Simulation summary

Within DFT (r2SCAN), monoclinic Tl$_{4}$Si$_{5}$O$_{12}$ (#15) is found to have an average Bader volume of Tl of 32.5 Å3, an average Bader volume of Si of 2.8 Å3 and an average Bader volume of O of 17.5 Å3.
Within DFT (r2SCAN), rhombohedral intermetallic Ba$_{6}$PtAu$_{2}$In (#146) is found to have a cell volume per atom of 45.1 A^3/atom.